First-principles data

When the reaction HfCl4 → HfCl3* + Cl* at a full inhibitor layer of (dimethylamino)trimethylsilane (bound by SiMe3(NMe2) → SiC5H14N* + ½ H2; 2.2 per nm²) on clean (10-10) facet of Ru (0.92 nm² cell, gas at 10 Pa) is calculated with transition-state theory on rev-vdW-DF2//r2SCAN+rVV10 (remark: not checked against measurements; from a constrained structure, not a true saddle; its electronic state is in doubt; r2SCAN+rVV10's magnetism here may be an artefact; the rate leaves out the wait in a deeper state, so may be far too fast; the top may be a constrained point on the way into the layer; with estimated vibrations), the log10 of the rate constant of the reaction from the adsorbed state in s⁻¹ (250 °C) is 8.8.

When the reaction MoO2Br* + H2 → MoHO2* + HBr on TiN(111) with a full layer of O in the places of the next N, and H on one O in three, carrying the product of O-H* + MoO<sub>2</sub>Br<sub>2</sub> → O-MoO<sub>2</sub>Br* + HBr (0.93 nm² cell) is calculated with RPBE//r2SCAN+rVV10 (remark: not checked against measurements; a lower path may exist; a structure isn't fully relaxed), the transition-state energy (relative to the separated reactants) is 1.93 eV.

We ran transition-state theory on rev-vdW-DF2//r2SCAN+rVV10 on the reaction C3H9OSi* + H* → C3H10OSi at a full inhibitor layer of (dimethylamino)trimethylsilane (bound by SiMe3(NMe2) + H* → SiC3H9* + C2H7N; 3.1 per nm²) on hydroxylated monoclinic HfO2(-111), with 2.3 terminal OH and 2.3 bridging OH per nm² (1.31 nm² cell) (remark: r2SCAN+rVV10 missed its lab check on layers' densities and losses) and found that its Arrhenius activation energy of desorption of the gaseous product (250 °C) is 0.97 eV and its log10 of the rate constant of desorption of the gaseous product in s⁻¹ (250 °C) is 9.0.

When WF6 adsorbed on a full inhibitor layer of acetic acid (bound by AcOH → C2H3O2* + ½ H2; 7.4 per nm²), less one molecule per cell, on clean (110) facet of W (1.48 nm² cell) is calculated with optB88-vdW//r2SCAN+rVV10 (remark: not checked against measurements; the adsorbed precursor is ionized, so this holds only at about one per cell), the molecular adsorption energy (negative if bound) is -1.14 eV.

When the reaction [C4H9S]* + Ru(PhEt)(Et-chd) → [C4H9S]Ru(PhEt)* + Et-chd (Ru(PhEt)(Et-chd) = (1-ethyl-1,4-cyclohexadiene)(ethylbenzene)ruthenium) at a full inhibitor layer of butanethiol (bound by BuSH → C4H9S* + ½ H2; 6.1 per nm²), less one molecule per cell, on clean (111) facet of Cu (1.48 nm² cell, gas at 10 Pa) is calculated with transition-state theory on r2SCAN+rVV10 (remark: not checked against measurements; from a constrained structure, not a true saddle; its electronic state is in doubt; the final products' energy is unknown; with estimated vibrations), the log10 of the net rate per site in s⁻¹, ignoring competing reactions (150 °C) is -38.0, the log10 of the net rate per site in s⁻¹, ignoring competing reactions (250 °C) is -30.7 and the log10 of the net rate per site in s⁻¹, ignoring competing reactions (350 °C) is -25.6.

We ran ωB97M-V//r2SCAN+rVV10 on H2 adsorbed on amorphous Si3N4 with 4.3 NH2 and 4.3 NH per nm², carrying the product of Mo(MeCp)(CO)2(NO) → Mo(MeCp)(CO)(NO)* + CO (1.16 nm² cell) (remark: not checked against measurements; one patch of a glass that a learned potential made; the reference surface relaxed to a lower form; the slab has a lower form) and found that its molecular adsorption energy (negative if bound) is -0.11 eV.

We ran transition-state theory on rev-vdW-DF2//r2SCAN+rVV10 on the reaction [C4H12NSi]* + Ru(cymene)(chd) → [C4H12NSi]Ru(cymene)* + chd (Ru(cymene)(chd) = (1,3-cyclohexadiene)(p-cymene)ruthenium) at a full inhibitor layer of bis(dimethylamino)dimethylsilane (bound by SiMe2(NMe2)2 + H* → SiC4H12N* + C2H7N; 2.1 per nm²) on amorphous SiO<sub>2</sub> with 4.1×10¹⁴ OH/cm² (1.45 nm² cell, gas at 10 Pa) (remark: not checked against measurements; no saddle was found; one patch of a glass that a learned potential made; the products lie above the transition state; the slab has a lower form; with estimated vibrations) and found that its log10 of the reaction probability per collision (250 °C) is -26.8.

When the reaction MoF6 → MoF4* + F* + F* at a full inhibitor layer of butanal (bound by butanal → C4H7O* + ½ H2; 5.9 per nm²), less one molecule per cell, on clean (110) facet of Mo (1.54 nm² cell, gas at 10 Pa) is calculated with transition-state theory on r2SCAN+rVV10 (remark: not checked against measurements; from a constrained structure, not a true saddle; the adsorbed precursor is ionized, so this holds only at about one per cell; the inhibitors move aside, over an unknown barrier; the rate leaves out the wait in a deeper state, so may be far too fast; the top may be a constrained point on the way into the layer; with estimated vibrations), the log10 of the net rate per site in s⁻¹, ignoring competing reactions (250 °C) is 4.2, the log10 of the net rate per site in s⁻¹, ignoring competing reactions (400 °C) is 4.1 and the log10 of the net rate per site in s⁻¹, ignoring competing reactions (550 °C) is 4.1.

When MoCl5 adsorbed on a full inhibitor layer of butanethiol (bound by BuSH → C4H9S* + H*; 3.6 per nm²), less one molecule per cell, on clean (111) face of CoSi<sub>2</sub> exposing a Si-Co-Si triple layer (1.10 nm² cell) is calculated with transition-state theory on optB88-vdW//r2SCAN+rVV10 (remark: not checked against measurements; with estimated vibrations), the Arrhenius activation energy of molecular desorption (400 °C) is 2.08 eV, the log10 of the rate constant of molecular desorption in s⁻¹ (250 °C) is -1.2, the log10 of the rate constant of molecular desorption in s⁻¹ (400 °C) is 3.3 and the log10 of the rate constant of molecular desorption in s⁻¹ (550 °C) is 6.1.

We ran optB88-vdW//r2SCAN+rVV10 on bis(acetylacetonato)dioxomolybdenum adsorbed on a full inhibitor layer of acetylacetone (enol) (bound by Hacac + OH* → C5H7O2* + H2O; 3.6 per nm²) on amorphous Al<sub>2</sub>O<sub>3</sub> with 7.2×10¹⁴ OH/cm² (1.11 nm² cell) (remark: not checked against measurements; crowded by its periodic images; one patch of a glass that a learned potential made; the slab has a lower form) and found that its molecular adsorption energy (negative if bound) is -1.05 eV.

When the reaction Ru(chd)(CO)2* + H2 → RuH(CO)2(chd·H)* on hydroxylated monoclinic ZrO2(-111), with 4.5 bridging OH per nm², carrying the product of Ru(chd)(CO)3 → Ru(chd)(CO)2* + CO (1.33 nm² cell) is calculated with rev-vdW-DF2//r2SCAN+rVV10 (remark: not checked against measurements; other bonds change too; the reference surface relaxed to a lower form; the saddle may be that of another motion), the transition-state energy (relative to the separated reactants) is 0.72 eV.

When (1-ethyl-1,4-cyclohexadiene)(ethylbenzene)ruthenium adsorbed on (0001) surface of wurtzite CoO bearing 5.7 bridging OH groups per square nanometre, representing cobalt native oxide (1.40 nm² cell) is calculated with transition-state theory on optB88-vdW//r2SCAN+rVV10 (remark: not checked against measurements; crowded by its periodic images; this method nearly closes the oxide's gap), the Arrhenius activation energy of molecular desorption (250 °C) is 1.06 eV, the log10 of the rate constant of molecular desorption in s⁻¹ (150 °C) is 5.8, the log10 of the rate constant of molecular desorption in s⁻¹ (250 °C) is 8.2, the log10 of the rate constant of molecular desorption in s⁻¹ (350 °C) is 9.9 and the log10 of the rate constant of molecular desorption in s⁻¹ (450 °C) is 11.0.

We ran transition-state theory on r2SCAN+rVV10 on the reaction N-H* + RuO4 → N-RuO3(OH)* on NH<sub>2</sub>/H-terminated Si(100)-(2×1) (one of each per dimer, all NH<sub>2</sub> on the same side of the dimer row) (1.18 nm² cell, gas at 10 Pa) (remark: this method missed its lab check on sticking probabilities; a lower, reacted state exists; an electron probably moves on adsorption; the product can fall back, so it assumes a further step that takes 1 s; with estimated vibrations) and found that its log10 of the net rate per site in s⁻¹, ignoring competing reactions (150 °C) is -16.9, its log10 of the net rate per site in s⁻¹, ignoring competing reactions (250 °C) is -16.2, its log10 of the net rate per site in s⁻¹, ignoring competing reactions (350 °C) is -15.7 and its log10 of the net rate per site in s⁻¹, ignoring competing reactions (450 °C) is -15.4.

We ran transition-state theory on r2SCAN+rVV10 on the reaction HfCl4 → HfCl3* + Cl* at a full inhibitor layer of butanethiol (bound by BuSH → C4H9S* + ½ H2; 6.5 per nm²) on NiAl (110), bare (0.92 nm² cell, gas at 10 Pa) (remark: not checked against measurements; an inhibitor lifts off the surface, over an unknown barrier; from a constrained structure, not a true saddle; includes a rearrangement of the surface; its electronic state is in doubt; the inhibitors move aside, over an unknown barrier; with estimated vibrations) and found that its log10 of the prefactor of the reaction from the adsorbed state in s⁻¹ (250 °C) is 12.5 and its log10 of the rate constant of the reaction from the adsorbed state in s⁻¹ (250 °C) is -17.3.